A Ga atom (bonded to 4 O; 3.86 Å from the defect) at an O vacancy holding two H (charge +2; as one H on metal and a hydroxyl; the missing O was bonded to 2 Ga and 1 Zn; nearest metals Ga at 1.7 Å, Ga at 2.1 Å, Zn at 2.2 Å, Zn at 3.3 Å and Zn at 3.5 Å) in a-GaZnO (Ga:Zn = 1:1) was studied in HSE06 on r²SCAN geometries (remark: such values missed their lab check; a learned potential made the glass; the sign means little, as η is near 1), where its C_Q (e²qQ/h) of ⁷¹Ga equals -14.6 MHz.
A (113) slab of orthorhombic titanium disilicide in Fddd (outer planes as cut: Ti/Ti/Si/Si at depths of 0.0/0.6/0.8/1.4 Å, axes: 4.8 × 8.3 × 8.5 Å) was studied in rev-vdW-DF2 (remark: not checked against measurements), where its work function Φ equals 3.4 eV. As measured, TiSi2 (Fddd) has a work function of 3.95 eV.
Within ωB97M-V//ωB97X-D3(BJ), the gas-phase reaction ZrOCl⁻ → ZrCl⁻ + O (remark: not checked against measurements; spin-contaminated) is found to have a ΔE of dissociation at 0 K of 8.20 eV.
The point defect Be$_{\mathrm{Hf}}$ in monoclinic hafnium dioxide in P2$_1$/c (total spin moment of 1 μB in the -1 charge state and 0 μB in the -2 charge state) was studied in HSE06 (remark: it has rearranged away from the named sites; one charge is never the lowest (negative U); the host also self-traps holes; from an extrapolated curve; such barriers missed their lab check, and real ones can be far lower), where its classical hole capture barrier at charge -2 from the configuration coordinate diagram equals 0.01 eV and its Marcus hole-capture barrier, q = -2 equals 0.02 eV.